Calculated properties

r2SCAN predicts that AuRhCo₂Ba₂B₄ [C222] has a density of 7.403 g/cc, an average nearest-neighbour interatomic distance of 2.289 angstrom, an a-axis lattice constant of 5.288 angstrom, a lattice constant b of 11.81 angstrom, a c lattice constant of 5.286 angstrom and an average nearest-neighbor distance at the 4-coordinate Co site of 2.083 angstrom. r2SCAN predicts that Fr2Li3I4Br [C2/m] has a density of 4.532 g/cc, an average nearest-neighbour interatomic distance of 2.922 angstrom, an a-axis lattice constant of 16.85 angstrom, a lattice constant b of 4.705 angstrom, a c lattice constant of 10.77 angstrom and a β (conventional cell) of 115.2 °. r2SCAN gives the cesium zinc antimonide CsZnSb [F-43m] a density of 5.018 g/cc, an average nearest-neighbour interatomic distance of 3.252 angstrom, an a-axis lattice constant of 7.510 angstrom and an average nearest-neighbor distance at the 4-coordinate Cs site of 3.252 angstrom. r²SCAN+D3(BJ) predicts that Nb3VS10 [Pm] has a density of 3.438 g/cc, an average nearest-neighbour interatomic distance of 2.240 angstrom, an a-axis lattice constant of 7.811 angstrom, a lattice constant b of 4.652 angstrom, a c lattice constant of 8.645 angstrom and a β (conventional cell) of 91.36 °. r2SCAN gives Nb3Mo3PtAl [R3] a density of 10.05 g/cc, an average nearest-neighbour interatomic distance of 2.587 angstrom, an a-axis lattice constant of 7.184 angstrom, a c lattice constant of 8.742 angstrom and an average nearest-neighbor distance at the 12-coordinate Pt site of 2.839 angstrom. r2SCAN predicts that YCuAg [C2/m] has a density of 7.339 g/cc, an average nearest-neighbour interatomic distance of 2.652 angstrom, an a-axis lattice constant of 9.898 angstrom, a lattice constant b of 4.035 angstrom, a c lattice constant of 7.071 angstrom and a β (conventional cell) of 123.5 °. r2SCAN gives ScAlSn [Cmcm] a density of 4.982 g/cc, an average nearest-neighbour interatomic distance of 2.895 angstrom, an a-axis lattice constant of 4.104 angstrom, a lattice constant b of 10.66 angstrom, a c lattice constant of 5.810 angstrom and an average nearest-neighbor distance at the 9-coordinate Sn site of 2.945 angstrom. r2SCAN gives WCu₃ intermetallic [Pm-3m] a density of 12.09 g/cc, an average nearest-neighbour interatomic distance of 2.630 angstrom, an a-axis lattice constant of 3.719 angstrom and an average nearest-neighbor distance at the 12-coordinate Cu site of 2.630 angstrom.